Computed values

Formula & Symmetry & Theory & Reflectivity for light of wavelength 450 nm [%] & Reflectivity for light of wavelength 550 nm [%] & Reflectivity for light of wavelength 633 nm [%] & Reflectivity for light of wavelength 650 nm [%] \\
\hline
MgHf4InC2 & P-6m2 & r2SCAN & 43 & 44 & 46 & 49 \\
Pt2AuAl & P4/mmm & r2SCAN & 50 & 62 & 67 & 67 \\
BaPt2Bi2 & I4/mmm & r²SCAN+rVV10 & 41 & 48 & 58 & 59 \\
Sc6Zn2CO & Fm-3m & r2SCAN & 49 & 48 & 49 & 53 \\
AgAu4Bi & F-43m & r2SCAN & 46 & 55 & 54 & 54 \\
Ti8FeNi3 & P4/mmm & r2SCAN & 52 & 59 & 58 & 58 \\
La2MgAl & Fm-3m & r2SCAN & 66 & 58 & 60 & 60 \\
La4Mg5Ge6 & Cmc21 & r2SCAN & 50 & 51 & 51 & 51 \\
Ca4Mg3Au & P4/mmm & r2SCAN & 56 & 53 & 62 & 63 \\
Zr2Nb & P4/nmm & r2SCAN & 52 & 51 & 61 & 62 \\
zirconium & R-3m & r2SCAN & 59 & 59 & 60 & 60 \\
CaLa4Sn15 & P4/mmm & r2SCAN & 68 & 73 & 74 & 75 \\
Rh5ZnB2 & Immm & r2SCAN & 58 & 61 & 63 & 62 \\
Ba4Zn3Ga & Pmm2 & r2SCAN & 52 & 52 & 55 & 55 \\
NaHg6In & Cmmm & r2SCAN & 70 & 62 & 59 & 59 \\
RhTeS & P21/c & r2SCAN & 48 & 46 & 45 & 44 \\
Mg8NiSn2 & Immm & r2SCAN & 72 & 70 & 69 & 68 \\
CoRhP & P4/nmm & r2SCAN & 47 & 49 & 48 & 47 \\
MgZrAs & P4/nmm & r2SCAN & 47 & 42 & 41 & 42 \\
Ca2CoZnC & P4/mmm & r2SCAN & 51 & 53 & 47 & 46 \\
YbSe2 & P4/nmm & r2SCAN & 32 & 57 & 62 & 63 \\
HfPt6Al & P4/mmm & r2SCAN & 59 & 55 & 61 & 62 \\
CaNiGe3 & Cmmm & r2SCAN & 48 & 46 & 46 & 47 \\
CaPd2Bi3 & Pmc21 & r²SCAN+rVV10 & 53 & 58 & 62 & 62 \\
Ti3TaGe2C2 & P3m1 & r2SCAN & 47 & 45 & 49 & 50 \\
Hf4TlInC2 & P-6m2 & r2SCAN & 48 & 51 & 52 & 52 \\
Hf3Ni2Ge3 & Cmcm & r2SCAN & 43 & 47 & 49 & 49 \\
ordered Hf0.5Zr0.5VAs & I4mm & r2SCAN & 54 & 56 & 55 & 55 \\
Sc2NiAs2 & P63/mmc & r2SCAN & 42 & 43 & 40 & 40 \\
YPt2ZnGa2 & P-3m1 & r2SCAN & 41 & 54 & 67 & 69 \\
AuSn2 & I4/mcm & r2SCAN & 79 & 77 & 77 & 77 \\
B2 HfPt & Pm-3m & r2SCAN & 30 & 64 & 71 & 72 \\